First-principles data

According to r2SCAN+rVV10, thallium strontium niobium sulfide (TlSrNbS4) (space group No. 11) has an energy of formation of -1.3 eV/atom.
At the r2SCAN+rVV10 level, C2H10N2O8P2Zn2 (space group No. 15) shows an energy of formation of -1.2 eV/atom.
Experimentally, Ga2Te3 (F-43m) has a formation enthalpy of -199 kJ/mol (298 K, calorimetry). According to r2SCAN+rVV10, gallium telluride (Ga2Te3) (space group No. 12) has an energy of formation of -0.3 eV/atom.
At the r2SCAN+rVV10 level, C7H5AgN4 (space group No. 14) shows an energy of formation of 0.1 eV/atom.
According to r²SCAN, Sc2AgGa3 intermetallic (space group No. 69) has an energy of formation of -0.5 eV/atom.
At the r²SCAN level, Sr(N3)Br (space group No. 11) shows an energy of formation of -0.9 eV/atom.
At the r2SCAN+U level, CuZn2SeO6 (space group No. 15) shows an energy of formation of -1.1 eV/atom.
At the r²SCAN level, MgNiRh2 intermetallic (space group No. 123) shows an energy of formation of -0.2 eV/atom.
According to r2SCAN+rVV10, NH4(HBr)Br (space group No. 44) has an energy of formation of -0.5 eV/atom.
At the r²SCAN level, Mg4AuZn3 (space group R-3m) shows an energy of formation of -0.2 eV/atom.
At the r²SCAN level, ordered Sr1.5Ca1.5Au2 (space group No. 38) shows an energy of formation of -0.7 eV/atom.
According to r²SCAN, NbOF3 (space group P212121) has an energy of formation of -3.3 eV/atom.
According to r²SCAN, Co3Ni2 intermetallic (space group No. 123) has an energy of formation of 0.0 eV/atom.
At the r2SCAN+U level, Sr2MnCrCmO7 (space group I4mm) shows an energy of formation of -2.8 eV/atom.
At the r2SCAN+rVV10 level, Ra(OH)Cl·2H2O (space group P4/nmm) shows an energy of formation of -1.6 eV/atom.
According to r²SCAN, Pd2Au13 intermetallic (space group No. 2) has an energy of formation of 0.0 eV/atom.
According to r²SCAN, potassium lithium rhodium hydride (K2LiRhH6) (space group No. 164) has an energy of formation of -0.5 eV/atom.
According to r2SCAN+rVV10, NaPb2Cl5 (space group Cmcm) has an energy of formation of -1.5 eV/atom.
At the r²SCAN level, calcium silver germanide (Ca2AgGe) (space group No. 123) shows an energy of formation of -0.5 eV/atom.
According to r²SCAN, Sc2Ta4Sn3C3 (space group C2/c) has an energy of formation of -0.6 eV/atom.
At the r²SCAN level, CaTiSb (space group P4/nmm) shows an energy of formation of -0.8 eV/atom.
At the r²SCAN level, HfPd8Ga2 intermetallic (space group No. 12) shows an energy of formation of -0.6 eV/atom.
According to r²SCAN, MgRhSn (space group P4/nmm) has an energy of formation of -0.5 eV/atom.
At the r2SCAN+rVV10 level, C8H6AgNO2 (space group No. 14) shows an energy of formation of -0.2 eV/atom.
At the r²SCAN level, CuV2Te2O10 (space group No. 2) shows an energy of formation of -1.7 eV/atom.
At the r²SCAN level, Ba3Al2 intermetallic (space group No. 65) shows an energy of formation of -0.1 eV/atom.
At the r2SCAN+rVV10 level, KAg2IBr8 (space group No. 2) shows an energy of formation of -0.4 eV/atom.
According to r²SCAN, europium copper germanide (EuCu2Ge2) (space group No. 139) has an energy of formation of -0.5 eV/atom.
According to r²SCAN, samarium cobalt silicide (SmCo9Si4) (space group No. 140) has an energy of formation of -0.4 eV/atom.
At the r²SCAN level, TiCu2Au (space group Fm-3m) shows an energy of formation of -0.2 eV/atom.
According to r²SCAN, Ca3Cu6(PO4)8 (space group P1) has an energy of formation of -1.9 eV/atom.
According to r²SCAN, CuPdSbS3 (space group No. 19) has an energy of formation of -0.4 eV/atom.